Calculated properties

Compound  Symmetry  System  Method  Remark  Result
Sb2Te3 (antimony telluride)  -  primary knock-on antimony atom, tetradymite structure, PKA bonded to 6 Te, 140-atom supercell at 0 K, r2SCAN+rVV10 lattice constants, recoil direction [-0.07 1 -0.93 -0.04], 44° off the nearest bond direction, impact parameter 2.0 Å to the Sb atom 3.8 Å ahead  r²SCAN molecular dynamics  not checked against measurements  displacement threshold energy Ed for creating a stable defect of any kind 9.52 eV
SiC (silicon carbide)  P63mc  primary knock-on silicon atom, 4H stacking, 192-atom box at 0 K, recoil from one of the crystallographically distinct sites, bound to 4 carbon atoms, knock-on direction tilted about 3° from [0001] and 3° from aiming at a bonded neighbour, with the C atom 1.9 Å ahead lying 0.1 Å off the recoil line  r²SCAN molecular dynamics  not checked against measurements  displacement threshold energy Ed for creating a stable defect of any kind 59.0 eV; displacement threshold energy Ed for creating a Frenkel pair of any atom 64.5 eV
Si2N2O (disilicon dinitride oxide)  -  primary knock-on silicon atom, sinoite structure, c < b < a, PKA bonded to 3 N and 1 O, 200-atom cell, 0 K, recoil along [0.15 0.22 -1], 48° from the nearest bond direction, impact parameter 0.8 Å to the N atom 3.1 Å ahead  r²SCAN molecular dynamics  this method missed its lab check in oxides  displacement threshold energy Ed for creating a stable defect of any kind 59.0 eV
WS2  -  recoiling W atom, 2H polytype, bonded to 6 S, 150-atom cell at 0 K, at r2SCAN+rVV10's lattice, kicked along [1 -0.71 -0.29 -0.73], 24° from pointing at a bonded neighbour, on a line that passes 1.0 Å from the S atom 2.2 Å ahead  r²SCAN molecular dynamics  not checked against measurements  displacement threshold energy Ed for creating a stable defect of any kind 18.0 eV; displacement threshold energy Ed for creating a Frenkel pair of any atom 18.0 eV